Computed values

PBEsol run on FeNi3B4 (No. 8) finished: average volume per atom = 7.8 Å3/atom
PBEsol run on Ni2ZnTi (No. 225) finished: theoretical E_gap = 0.00 eV
PBEsol run on NaGe5 (No. 113), uniaxial strain ∥ [110]: -2% finished: DOS within ~0.4 eV of EF = 0.196 states/eV per atom, axial stress under uniaxial loading (tensile positive) = -2.756 GPa
revPBE+D3(BJ) run on NaMgAs (No. 129), (001)-plane biaxial strain: +2.4% finished: total energy per atom referenced to zero strain = 5.936 meV/atom, average in-plane stress (σxx + σyy)/2 (tensile > 0) = 1.796 GPa
PBE+D3 run on In2SeS, two-dimensional crystal (remark: doubtful) finished: valence band maximum below the vacuum level = 6.14 eV
PBEsol run on BSb, sheet finished: mean 2D Young's modulus = 89.58 N/m
PBE run on Co5Ag6Ni (No. 156) finished: theoretical E_gap = 0.00 eV
PBE run on SnSiO4 (Cc), -1.5% uniaxial strain along [100] finished: average volume per atom = 21.5 Å3/atom